TaV2MoO6 (space group No. 146)
functional: HSE06 hybrid DFT
remark: doubtful
calculated VBM–CBM gap: 2.04 eV

NiCd2Zn3O6 (space group R3)
functional: DFT (PBEsol)
remark: without LO-TO splitting
highest phonon wavenumber at q = 0 (without LO–TO splitting): 511 1/cm

RhPdZnAl (space group No. 99), uniaxial [110] strain of +3%
functional: DFT (PBEsol)
cell volume per atom: 13.6 Å3/atom

YTeBr (space group No. 129)
functional: PET-OMat-S+D3(BJ) (machine-learned potential)
C44: 23.97 GPa
Voigt-Reuss-Hill Poisson ratio ν_VRH: 0.312
longitudinal acoustic velocity (polycrystalline average): 3.956 km/s
transverse wave speed c_T in a polycrystalline solid: 2.067 km/s
θ_D^el: 230.0 K

YRhPdZn (space group No. 216)
functional: WC
electronic DOS in a window of about ±0.2 eV centered on the Fermi energy: 0.528 states/eV per atom
Fermi-surface average of v_F: 4.267 10⁵ m/s

Ca4PAsBr2 (space group No. 10)
functional: DFT (PBEsol)
cell volume per atom: 26.7 Å3/atom

Mn3N (space group No. 187)
functional: DFT-LDA
electronic DOS in a window of about ±0.2 eV centered on the Fermi energy: 0.643 states/eV per atom
Fermi-surface average of v_F: 3.495 10⁵ m/s

PbO (space group No. 87)
functional: DFT-LDA
calculated VBM–CBM gap: 1.09 eV
measured: PbO (phase not stated): band gap 2.8 eV

TiTaHfRu3 (space group No. 156)
functional: HSE06 hybrid DFT
calculated VBM–CBM gap: 0.00 eV

Fr2Tl2I3Br (space group Pm)
functional: WC
calculated minimum direct band gap: 2.943 eV

CdZn7S7Se (space group No. 156)
functional: DFT (PBEsol)
remark: doubtful
mean clamped-ion dielectric constant: 6.410
directionally averaged lattice thermal conductivity κ_L at 300 K: 7.552 W/mK
κ_L (⊥ c, 300 K): 8.887 W/mK
κ_ph ∥ c at 300 K: 4.881 W/mK
average lattice thermal conductivity of the isotopically pure crystal at 300 K: 7.940 W/mK
mean long-wavelength refractive index: 2.532

ordered Sc0.5Al0.5N (space group No. 38)
functional: r2SCAN meta-GGA
remark: without LO-TO splitting
highest phonon wavenumber at q = 0 (without LO–TO splitting): 754 1/cm